Task: estimate the r2SCAN+rVV10 result for a rhombohedral Pt3Te4(0001)/fcc Ni(100) junction, fit 2.
Answer: work of separation (WoS) 2.11 J/m², shortest interatomic distance across the interface 2.36 Å and contact potential difference -0.253 eV

Q: What does r2SCAN+rVV10 give for a cubic LiCl(100)/antiperovskite K3AuO(110) junction, fit 2?
A: The work of separation (WoS) is 0.398 J/m², the shortest interatomic distance across the interface is 1.75 Å and the dipole potential step across the interface is 1.27 eV.

Task: estimate the r2SCAN+rVV10 result for a fcc Pt(100)/tetragonal V3B2(201) junction.
Answer: work of separation (WoS) 5.55 J/m², shortest interatomic distance across the interface 2.14 Å and contact potential difference 1.22 eV

Q: What does r2SCAN+rVV10 give for I4/mmm In(001) on I4/mmm ZrAl3(101), fit 3?
A: The work of separation (WoS) is 2.11 J/m², the shortest interatomic distance across the interface is 2.80 Å and the contact potential difference is -0.158 eV.

Task: estimate the r2SCAN+rVV10 result for an orthorhombic TlAgTe(001)/palmierite-type Ba3V2O8(0001) junction.
Answer: work of separation (WoS) 0.464 J/m², shortest interatomic distance across the interface 2.50 Å and dipole potential step across the interface 1.88 eV

Task: estimate the r2SCAN+rVV10 result for an orthorhombic MoP2(010)/zircon-type GdVO4(110) junction (remark: this method failed a lab check: work of separation).
Answer: work of separation (WoS) 0.805 J/m²

Task: estimate the r2SCAN+rVV10 result for a hexagonal NbN(10-10)/trigonal CaMg2As2(10-11) junction, fit 2 (remark: this method failed a lab check: work of separation).
Answer: work of separation (WoS) 0.836 J/m²

Task: estimate the r2SCAN+rVV10 result for a fcc Ag(111)/hexagonal Ti(0001) junction.
Answer: work of separation (WoS) 3.37 J/m², shortest interatomic distance across the interface 2.86 Å and contact potential difference -0.229 eV